[GGA-PBE] Pt3GeSi5 (Imm2): net spin moment = 0.0 μB per atom
[r2SCAN meta-GGA] barium oxide (BaO) (F-43m): net spin moment = 0.0 μB per atom
[r2SCAN meta-GGA] MgNiZnSn (F-43m): net spin moment = 0.0 μB per atom
[r²SCAN+rVV10] Cl2 Cs2 F2 Pd1 (Cmmm): net spin moment = 0.0 μB per atom
[r2SCAN meta-GGA] As2 Be1 O6 (C2): net spin moment = 0.0 μB per atom
[r²SCAN+rVV10] Rb4HfS4 (I-42m): net spin moment = 0.0 μB per atom
[r2SCAN meta-GGA] AlHf4N3 (P63/mmc): net spin moment = 0.0 μB per atom
[r2SCAN meta-GGA] Sr2HgUO6 (R-3m): net spin moment = 0.0 μB per atom
[HSE06 hybrid DFT] Sc2Te3 (Fddd): net spin moment = 0.0 μB per atom
[r2SCAN meta-GGA] CsBa(CO3)F (P-6m2): net spin moment = 0.0 μB per atom
[r2SCAN meta-GGA] intermetallic BaIn2Ga2 (I4/mmm): net spin moment = 0.0 μB per atom
[r2SCAN meta-GGA] potassium lithium copper silicide (K2LiCuSi4) (Ama2): net spin moment = 0.0 μB per atom